N3Cl [Cmc21], at 2 GPa / HSE06+D3 / largest Cl–ligand distance in the first coordination shell: 1.716 Å / ΔV/V0: -15.36 %
triclinic NBrCl [P-1, no. 2], +0.8% (100) biaxial strain / HSE06+D3 / largest Cl–ligand distance in the first coordination shell: 2.372 Å
monoclinic TeCl3 [Cm, no. 8], under 2 GPa pressure / HSE06+D3 / largest Cl–ligand distance in the first coordination shell: 2.673 Å / ΔV/V0: -16.25 %
monoclinic AgBrCl [P21/m, no. 11], ε_[010] = +2%, uniaxial / r2SCAN+D3(BJ) / largest Cl–ligand distance in the first coordination shell: 2.489 Å / ⟨ε⊥⟩: -0.776 %
Cl3F [Cmc21], at 6 GPa / HSE06+D3 / largest Cl–ligand distance in the first coordination shell: 1.967 Å / ΔV/V0: -33.73 %
KRb3Cl4F4 [Amm2] / HSE06 / largest Cl–ligand distance in the first coordination shell: 2.505 Å
K4HClBr2 [P2/m], +1.5% biaxial strain in the (001) plane / r2SCAN / largest Cl–ligand distance in the first coordination shell: 3.146 Å / (001) out-of-plane strain: -1.436 %
monoclinic SiBr2Cl [C2/m, no. 12], under 1 GPa pressure / HSE06+D3 / largest Cl–ligand distance in the first coordination shell: 2.028 Å / ΔV/V0: -12.07 %